BaGa (I4/mmm, tetragonal) | optPBE-vdW (remark: doubtful: the cells may differ in a second way, such as a distortion that only some of them made, so their differences needn't come from the stated change) | DOS near E_F (about ±0.4 eV): 0.762 states/eV per atom
C15b MgLaNi4, neutral La-site vacancy (V_La), 24-atom cell | r2SCAN | DOS near E_F (about ±0.4 eV): 0.939 states/eV per atom
RhAl3S6(11-20) slab (R-3, rhombohedral), 6.0 Å film | r2SCAN+D3(BJ)-ATM | E_vac − E_CBM: 5.6 eV
Sr2IrCoSi2 (P-4m2, tetragonal) | PBEsol | DOS near E_F (about ±0.4 eV): 0.540 states/eV per atom
CdZn6Se7 (R3m, rhombohedral), neutral Se-site vacancy (V_Se) (site 6 of 7), 42-atom cell | r2SCAN | average outward relaxation of the first-neighbor shell around the defect: -0.085 Å | largest host-atom relaxation distance: 0.896 Å
Ir4AgRh2 (Amm2, orthorhombic) | PET-OMat-S (machine-learned potential) | formation enthalpy: 0.2 eV atom⁻¹
ordered PbCdS1.5Te0.5 (Cm, monoclinic) | HSEsol+SOC | average electron effective mass: 0.27 m_e
YPdAs (P4/nmm, tetragonal), Sb-on-As substitution (Sb_As), 1 in 8 | rev-vdW-DF2 (remark: doubtful: it includes the strain energy of another functional's geometry) | ΔE_sub: 0.6 eV
Nb2C (P-3m1, trigonal), Na-on-Nb substitution (Na_Nb), 1 in 18 | PET-MAD-S 1.6 (machine-learned potential) | ΔE_sub: 3.5 eV
CoAuSn2 (P-3m1, trigonal), Cu-on-Au substitution (Cu_Au), 16.7% Cu | r2SCAN | DOS near E_F (about ±0.4 eV): 0.551 states/eV per atom
Cs2SrZn2Se4(010) slab (C2/m, monoclinic), 4.2 Å film | r2SCAN | valence band maximum below the vacuum level: 4.5 eV
MnS2O6F2 (P-3), neutral Cu interstitial, 33-atom cell, from the pure elements | optB88-vdW (remark: doubtful: it includes the strain energy of another functional's geometry) | defect formation enthalpy ΔH_f: 1.7 eV
BaHfAs2 (R-3m), (11-20) surface, 10.0 Å film | HISS+SOC (remark: doubtful) | calculated smallest valence-to-conduction band gap at the same k-point: 0.266 eV
ZrNiGe (Pnma), (010) surface, 7.7 Å film | LDA | DOS near E_F (about ±0.2 eV): 0.893 states/eV per atom
B11 TiAg, Sc-on-Ti substitution (Sc_Ti), 1 in 16 | optB88-vdW (remark: doubtful: it includes the strain energy of another functional's geometry) | ΔE_sub: 0.0 eV
ordered Mg0.4Zn0.6Se0.4Te0.6(11-20) slab (R3m, rhombohedral), 8.5 Å film | r2SCAN | valence band maximum below the vacuum level: 5.7 eV
Ni4AgAl5 (P4/mmm, tetragonal) | LDA | DOS near E_F (about ±0.2 eV): 0.366 states/eV per atom
ordered K0.8Na0.2At (R-3m, rhombohedral) | PET-MAD-S 1.6 (machine-learned potential) (remark: without LO-TO splitting) | top zone-centre optical mode: 138 cm^-1
VO2 (I4/m), (110) surface, 14.1 Å film | PBEsol | magnetic moment: 0.3 μB/atom
Ga5AlSb6 (Pmm2, orthorhombic), In-on-Ga substitution (In_Ga) (site 2 of 3), 1 in 10 | LDA | calculated widest band gap in the vicinity of the Fermi level: 0.236 eV | calculated ε(lowest unoccupied) − ε(highest occupied): 0.236 eV
Ni8Te (I4/mmm, tetragonal) | LDA | magnetic moment: 0.1 μB/atom
TiZn3, (0001) film, about 8 Å thick, with Pt for the outermost Zn | SCAN+rVV10 | DOS near E_F (about ±0.2 eV): 0.540 states/eV per atom
La3ScO (R-3m, rhombohedral), S-on-O substitution (S_O), 1 in 7 | HSE06 | DOS near E_F (about ±0.4 eV): 0.811 states/eV per atom
Hf2RuZn(110) slab (P4/mmm, tetragonal), 6.8 Å film | HSE06 (remark: doubtful: it includes the strain energy of another functional's geometry) | E_surf: 2.0 J m-2
ZnAl2O4 (Cmcm, orthorhombic) | LDA | directionally averaged hole effective mass (harmonic mean): 1.458 m_e
In3Ga3S2Te4 (Cm, monoclinic) | HSE06+D3 | a-axis length: 18.81 Å | cell length b: 4.008 Å | c lattice constant: 10.37 Å | D_calc: 5.008 g/cm³ | average nearest-neighbour interatomic distance: 2.582 Å | lattice angle β of the conventional cell: 106.8 deg
Yb3Si5 (P31m), In substituting for Si (3-fold site), 1 in 15 | revTPSS (remark: doubtful: it includes the strain energy of another functional's geometry) | ΔE_sub: 0.9 eV
Sr2Sn3O8 (C2/m), (110) surface, 16.7 Å film | r2SCAN | E_vac − E_CBM: 3.1 eV
VAl5(10-10) slab (P6_322, hexagonal), 4.2 Å film | HSE06 | calculated bandgap: 0.0 eV
Hf3SiO8 (Immm, orthorhombic) | PBEsol | Debye characteristic temperature from elastic data: 528.2 K
ordered Ga0.75Al0.25P0.25As0.75 (P3m1, trigonal), S-on-P substitution (S_P), 1 in 4 | r2SCAN | calculated ε(lowest unoccupied) − ε(highest occupied): 0.000 eV
MnFeSe2F2 (Pm) | TM | DOS near E_F (about ±0.4 eV): 0.675 states/eV per atom | spin polarization P close to the Fermi level: -7.55 % | largest local magnetic moment (spin contribution): 3.826 Bohr magnetons